Simulation summary

Calculations on Ti2CoAl5 (C2/m) with HISS yield a bulk modulus of 122 GPa. Calculations on tetragonal Ti$_4$VSn$_3$ (I4/mmm) with r²SCAN yield a bulk modulus of 109 GPa. With GGA-PBEsol, we obtain for tetragonal Mn$_5$CoZn$_4$ (P4/mmm) a bulk modulus of 148 GPa. Calculations on Co2NiPd (P4/nmm) with GGA-PBEsol yield a bulk modulus of 225 GPa. With PET-MAD-S 1.6 (machine-learned potential), we obtain for orthorhombic B$_4$PBiSb$_2$ (Pmm2) a bulk modulus of 109 GPa. Calculations on tetragonal ZnNiN (P4/mmm) with vdW-DF3-opt1 yield a bulk modulus of 165 GPa. With GGA-PBEsol, we obtain for SrCaS4 (P4/nbm) a bulk modulus of 58 GPa. Calculations on tetragonal TiGeO$_4$ (I$\bar{4}$) with GGA-PBEsol yield a bulk modulus of 10 GPa. With PET-MAD-S 1.6 (machine-learned potential), we obtain for trigonal RbLiSnF$_6$ (P312) a bulk modulus of 29 GPa. Calculations on cubic Ca$_2$ZnGe (Fm$\bar{3}$m) with r²SCAN yield a bulk modulus of 43 GPa. With GGA-PBEsol, we obtain for tetragonal Cs$_2$PbCl$_2$At$_2$ (I4/mmm) a bulk modulus of 15 GPa. With PET-MAD-S 1.6 (machine-learned potential), we obtain for trigonal Ti$_3$NbAl$_2$N$_2$ (P3m1) a bulk modulus of 148 GPa.